Calculated properties

[harmonic transition-state theory on optB88-vdW//rev-vdW-DF2] the reaction NH2* → NH* + H* on Rh(111) precovered with 6.0 NH per nm², 1.01 nm² cell (remark: the same calculation in rev-vdW-DF2 missed its lab check on clean surfaces' barriers): log10 of the forward rate constant in s⁻¹ (200 °C) = 0.7, log10 of the forward rate constant in s⁻¹ (300 °C) = 2.9, log10 of the forward rate constant in s⁻¹ (400 °C) = 4.5, log10 of the backward rate constant in s⁻¹ (300 °C, per site at unit coverages) = 2.9
[harmonic transition-state theory on RPBE//rev-vdW-DF2] CH₃CH₂I* dissociation to C₂H₅* + I* at the (0001) surface of cobalt (remark: the barrier may be too low, as DFT didn't follow the whole path): log10 of the forward rate constant in s⁻¹ (200 °C) = 11.1, log10 of the forward rate constant in s⁻¹ (300 °C) = 11.5, log10 of the forward rate constant in s⁻¹ (400 °C) = 11.8, log10 of the backward rate constant in s⁻¹ (300 °C, per site at unit coverages) = 4.0, log10 of the reaction probability per collision from the gas (300 °C) = -3.8